When a Ga atom (bonded to 4 O; 3.37 Å from the defect) at interstitial H (charge -1; as a hydroxyl; nearest metals Ga at 2.4 Å, Zn at 2.7 Å, Ga at 2.9 Å, In at 3.1 Å and In at 3.2 Å) in amorphous multicomponent oxide with In, Ga and Zn cations in a mole ratio of 1:3:2 is calculated with HSE06 on r²SCAN geometries (remark: such values missed their lab check; a learned potential made the glass; metals trap two of the electrons, and in HSE06 such forms are almost never as stable as charge +1; includes a lasting rearrangement of the glass), the quadrupole interaction constant C_Q of the ⁷¹Ga nucleus is 12.4 MHz. When a Ga atom (bonded to 5 O; 3.27 Å from the defect) at an O vacancy (charge +2; the missing O was bonded to 2 Ga and 1 Zn; nearest metals Zn at 2.1 Å, Ga at 2.7 Å, Ga at 2.9 Å, Ga at 3.3 Å and Ga at 3.3 Å) in amorphous multicomponent oxide with In, Ga and Zn cations in a mole ratio of 1:2:1 is calculated with LAK on r²SCAN geometries (remark: such values missed their lab check; a learned potential made the glass; includes a lasting rearrangement of the glass), the quadrupole interaction constant C_Q of the ⁷¹Ga nucleus is 11.0 MHz. When a Ga atom (bonded to 4 O; 3.95 Å from the defect) at interstitial H (charge -1; as a hydroxyl; nearest metals Ga at 2.3 Å, Zn at 2.4 Å, Ga at 2.5 Å, Ga at 2.6 Å and Ga at 2.7 Å) in amorphous gallium zinc oxide with an atomic Ga:Zn ratio of 5:1 is calculated with HSE06 on r²SCAN geometries (remark: such values missed their lab check; a learned potential made the glass; metals trap two of the electrons, and in HSE06 such forms are almost never as stable as charge +1; includes a lasting rearrangement of the glass), the quadrupole interaction constant C_Q of the ⁷¹Ga nucleus is -20.4 MHz. We ran LAK on r²SCAN geometries on a Ga atom (bonded to 5 O; 3.23 Å from the defect) at interstitial H (charge -1; as H on metal; nearest metals Ga at 1.7 Å, Ga at 1.8 Å, Ga at 2.5 Å, In at 2.8 Å and Ga at 3.2 Å) in amorphous InGaZnO4 generated with a cooling rate of 270 K/ps (remark: such values missed their lab check; a learned potential made the glass; usually not the lowest form at this charge; includes a lasting rearrangement of the glass; the sign means little, as η is near 1) and found that its quadrupole interaction constant C_Q of the ⁷¹Ga nucleus is -22.1 MHz. We ran DFT-r2SCAN on a Ga atom (bonded to 5 O; 3.00 Å from the defect) at interstitial H (charge -1; as a hydroxyl; nearest metals Ga at 2.5 Å, Ga at 2.5 Å, Ga at 2.8 Å, Ga at 3.0 Å and Ga at 3.0 Å) in Ga2O3 with an amorphous structure (remark: such values missed their lab check; a learned potential made the glass; metals trap two of the electrons, and in HSE06 such forms are almost never as stable as charge +1; includes a lasting rearrangement of the glass) and found that its quadrupole interaction constant C_Q of the ⁷¹Ga nucleus is 12.8 MHz and its electric-field-gradient (EFG) asymmetry η is 0.14. When a Ga atom (bonded to 4 O; to 5 O without the defect; 2.26 Å from the defect) at an O vacancy (charge 0; the missing O was bonded to 3 Ga; nearest metals Ga at 1.5 Å, Ga at 1.6 Å, Ga at 2.3 Å, In at 3.1 Å and Ga at 3.4 Å) in amorphous indium gallium oxide with an atomic In:Ga ratio of 1:5 is calculated with DFT-r2SCAN (remark: such values missed their lab check; a learned potential made the glass), the quadrupole interaction constant C_Q of the ⁷¹Ga nucleus is 22.0 MHz and the electric-field-gradient (EFG) asymmetry η is 0.22. When a Ga atom (bonded to 6 O at 1.91 to 2.33 Å) in amorphous multicomponent oxide with In, Ga and Zn cations in a mole ratio of 1:4:1 (pristine, quenched model 1) is calculated with DFT-r2SCAN (remark: such values missed their lab check; a learned potential made the glass), the quadrupole interaction constant C_Q of the ⁷¹Ga nucleus is -13.5 MHz and the electric-field-gradient (EFG) asymmetry η is 0.85. When a Ga atom (neighbours O at 1.82, 1.87, 1.92 and 2.06 Å; H at 1.71 Å; nearest metal Zn at 2.92 Å; 1.71 Å from the defect) at interstitial H (charge -1; as H on metal; nearest metals Ga at 1.7 Å, Zn at 1.8 Å, Ga at 2.2 Å, Ga at 2.6 Å and In at 3.5 Å) in amorphous In-Ga-Zn oxide (In:Ga:Zn = 1:3:6) is calculated with LAK on r²SCAN geometries (remark: such values missed their lab check; a learned potential made the glass; usually not the lowest form at this charge), the quadrupole interaction constant C_Q of the ⁷¹Ga nucleus is 13.5 MHz and the electric-field-gradient (EFG) asymmetry η is 0.84. When a Ga atom (bonded to 4 O; 3.67 Å from the defect) at an O vacancy holding one H (charge -1; as H on metal; the missing O was bonded to 1 In, 1 Ga and 1 Zn; nearest metals In at 2.2 Å, In at 2.6 Å, Ga at 3.3 Å, Zn at 3.6 Å and Ga at 3.8 Å) in amorphous multicomponent oxide with In, Ga and Zn cations in a mole ratio of 2:1:1 is calculated with HSE06 on r²SCAN geometries (remark: such values missed their lab check; a learned potential made the glass; it may ionize in a larger cell; metals trap two of the electrons, and in HSE06 such forms are almost never as stable as charge +1; includes a lasting rearrangement of the glass), the quadrupole interaction constant C_Q of the ⁷¹Ga nucleus is 19.5 MHz. We ran DFT-r2SCAN on a Ga atom (bonded to 4 O; 2.64 Å from the defect) at an O vacancy (charge +2; the missing O was bonded to 3 Ga; nearest metals Ga at 2.4 Å, Ga at 2.5 Å, Ga at 2.6 Å, Ga at 2.8 Å and Zn at 3.0 Å) in amorphous gallium zinc oxide with an atomic Ga:Zn ratio of 2:1 (remark: such values missed their lab check; a learned potential made the glass; includes a lasting rearrangement of the glass) and found that its quadrupole interaction constant C_Q of the ⁷¹Ga nucleus is 22.1 MHz and its electric-field-gradient (EFG) asymmetry η is 0.38. We ran LAK on r²SCAN geometries on a Ga atom (neighbours O at 1.77, 1.85, 1.87 and 1.89 Å; nearest metal Zn at 2.78 Å; 3.78 Å from the defect) at interstitial H (charge +1; as a hydroxyl; nearest metals In at 2.4 Å, In at 2.6 Å, Ga at 2.6 Å, Ga at 2.6 Å and Zn at 2.7 Å) in amorphous multicomponent oxide with In, Ga and Zn cations in a mole ratio of 3:2:1 (remark: such values missed their lab check; a learned potential made the glass) and found that its quadrupole interaction constant C_Q of the ⁷¹Ga nucleus is -28.8 MHz and its electric-field-gradient (EFG) asymmetry η is 0.23. We ran r²SCAN with semicore states on a Ga atom (bonded to 5 O at 1.84 to 2.07 Å) in amorphous indium gallium oxide with an atomic In:Ga ratio of 3:1 (pristine, quenched model 2) (remark: such values missed their lab check; a learned potential made the glass) and found that its quadrupole interaction constant C_Q of the ⁷¹Ga nucleus is -16.2 MHz. We ran DFT-r2SCAN on a Ga atom (bonded to 5 O; 3.49 Å from the defect) at an O vacancy holding two H (charge +2; as one H on metal and a hydroxyl; the missing O was bonded to 2 In, 1 Ga and 1 Zn; nearest metals Zn at 1.9 Å, In at 2.2 Å, Ga at 2.4 Å, In at 2.6 Å and Zn at 3.2 Å) in amorphous In-Ga-Zn oxide (In:Ga:Zn = 2:1:2) (remark: such values missed their lab check; a learned potential made the glass; the sign means little, as η is near 1) and found that its quadrupole interaction constant C_Q of the ⁷¹Ga nucleus is 24.9 MHz and its electric-field-gradient (EFG) asymmetry η is 0.98. When a Ga atom (bonded to 4 O at 1.79 to 1.92 Å) in amorphous Ga-Zn oxide (Ga:Zn = 1:1) (defect-free, quenched sample 1) is calculated with r²SCAN with semicore states (remark: such values missed their lab check; a learned potential made the glass), the quadrupole interaction constant C_Q of the ⁷¹Ga nucleus is 24.8 MHz. We ran DFT-r2SCAN on a Ga atom (bonded to 4 O; 3.46 Å from the defect) at an O vacancy (charge 0; the missing O was bonded to 2 In and 1 Ga; nearest metals In at 1.5 Å, In at 1.8 Å, Ga at 1.9 Å, Ga at 3.5 Å and In at 3.6 Å) in amorphous indium gallium oxide with an atomic In:Ga ratio of 2:1 (remark: such values missed their lab check; a learned potential made the glass) and found that its quadrupole interaction constant C_Q of the ⁷¹Ga nucleus is -11.9 MHz and its electric-field-gradient (EFG) asymmetry η is 0.89. We ran LAK on r²SCAN geometries on a Ga atom (bonded to 4 O at 1.81 to 1.90 Å) in amorphous In-Ga-Zn oxide (In:Ga:Zn = 1:1:2) (defect-free, quenched sample 3) (remark: such values missed their lab check; a learned potential made the glass) and found that its quadrupole interaction constant C_Q of the ⁷¹Ga nucleus is 30.5 MHz. We ran HSE06 on r²SCAN geometries on a Ga atom (bonded to 4 O; 2.58 Å from the defect) at interstitial H (charge -1; as a hydroxyl; nearest metals Ga at 2.5 Å, Ga at 2.6 Å, Ga at 2.6 Å, In at 2.9 Å and In at 2.9 Å) in amorphous multicomponent oxide with In, Ga and Zn cations in a mole ratio of 2:3:1 (remark: such values missed their lab check; a learned potential made the glass; it may ionize in a larger cell; metals trap two of the electrons, and in HSE06 such forms are almost never as stable as charge +1; the sign means little, as η is near 1) and found that its quadrupole interaction constant C_Q of the ⁷¹Ga nucleus is 13.8 MHz. When a Ga atom (bonded to 4 O at 1.81 to 1.88 Å) (the lower in coupling of 2 such) in amorphous multicomponent oxide with In, Ga and Zn cations in a mole ratio of 3:1:2 (pristine, quenched model 4) is calculated with HSE06 on r²SCAN geometries (remark: such values missed their lab check; a learned potential made the glass), the quadrupole interaction constant C_Q of the ⁷¹Ga nucleus is 13.8 MHz. When a Ga atom (bonded to 4 O at 1.84 to 2.00 Å) in amorphous In-Ga-Zn oxide (In:Ga:Zn = 3:1:1) (defect-free, quenched sample 4) is calculated with DFT-r2SCAN (remark: such values missed their lab check; a learned potential made the glass), the quadrupole interaction constant C_Q of the ⁷¹Ga nucleus is 24.4 MHz and the electric-field-gradient (EFG) asymmetry η is 0.19. When a Ga atom (bonded to 4 O at 1.81 to 1.93 Å) in amorphous In-Ga-Zn oxide (In:Ga:Zn = 2:2:1) (defect-free, quenched sample 1) is calculated with DFT-r2SCAN (remark: such values missed their lab check; a learned potential made the glass), the quadrupole interaction constant C_Q of the ⁷¹Ga nucleus is 23.8 MHz and the electric-field-gradient (EFG) asymmetry η is 0.64.